According to r2SCAN, copper on the nickel site (12-fold site) in hexagonal B2 La1 Ni8 Zr1 (space group P6/mmm) (1/24 substitution) has a lattice constant a of 4.931 Å, a lattice constant c of 6.967 Å, a mean distance from the doped site to its 2 nearest neighbours of 2.087 Å and a change in volume per atom of 0.400 %.

At the PBEsol level, the (100) facet of tetragonal Ni6 Rh1 W1 (space group I4/mmm) (9.1 Å slab) shows a density of states within about 0.2 eV of the Fermi level of 1.301 states/eV per atom, a spin polarisation near the Fermi level of -21.25 % and a largest spin moment on one atom of 0.336 μB.